{"formula": "CuPt-ordered InGaSb2", "case": "-0.8% biaxial strain in the (0001) plane", "xc": "PET-MAD-S 1.6 (machine-learned potential)", "remark": "without LO-TO splitting", "highest Γ-point phonon frequency [cm^-1]": 206}